Simulation summary

According to MACE-MPA-0 (machine-learned potential), the neutral Hf vacancy (V$_{Hf}$) in Zr$_{6}$HfSc (space group Amm2, no. 38) (32-atom simulation cell, with respect to the elemental phases) has an energy of formation of 2.17 eV.